Crystal & Space group & Functional & Energy separation between the two highest valence bands [eV] \\
\hline
Na17Al5O16 & Cm, No. 8 & r²SCAN & 0.00 \\
CdAs2O6 (cadmium metaarsenate) & P-31m, No. 162 & r²SCAN & 0.00 \\
RaAu2O4 & I41/a, No. 88 & r²SCAN & 0.00 \\
Na4Pa3NbN8 & R-3m, No. 166 & r²SCAN & 0.00 \\
NaLiSc2F8 & Cmmm, No. 65 & r²SCAN & 0.01 \\
Na2PrErTe4 & P2/m, No. 10 & r2SCAN+rVV10 & 0.00 \\
K5NaP2 & P63/mmc & r2SCAN+rVV10 & 0.00 \\
YMgInS4 & Imma & r²SCAN & 0.00 \\
Tl2ErYSe4 & P2/m, No. 10 & r2SCAN+rVV10 & 1.01 \\
Ca2Nb2O7 (calcium pyroniobate) & C2/m, No. 12 & r²SCAN & 0.02 \\
TlSeO4 & R-3 & r²SCAN & 0.38 \\
C19H15N3O2 & P-1, No. 2 & r2SCAN+rVV10 & 0.06 \\